Computed values

Li3O2 (P63/mmc) by r2SCAN => shear modulus G 34 GPa, Young modulus 89 GPa
CuO4VZn (R-3) by r2SCAN+U => shear modulus G 17 GPa, Young modulus 49 GPa
N8TaZr7 (Fm-3m) by r2SCAN => shear modulus G 157 GPa, Young modulus 395 GPa
LaMg11Zn (C2/m) by r2SCAN => shear modulus G 32 GPa, Young modulus 77 GPa
Ca2Mg6SnP6 (R-3) by r2SCAN => shear modulus G 43 GPa, Young modulus 104 GPa
Ga2O7Pd2 (C2/m) by r2SCAN => shear modulus G 55 GPa, Young modulus 141 GPa
BeReTaW (F-43m) by r2SCAN => shear modulus G 25 GPa, Young modulus 72 GPa
AuNTi3 (Pm-3m) by PBEsol => shear modulus G 76 GPa, Young modulus 202 GPa